First-principles data

Compound  System  Theory  Remark  Spread (1σ) across sites of the vertical defect level above Ev for charge 0 to +1 [eV]
amorphous GeO2  interstitial Cu  HSE06  this method missed its lab check; a learned potential made the glass  0.53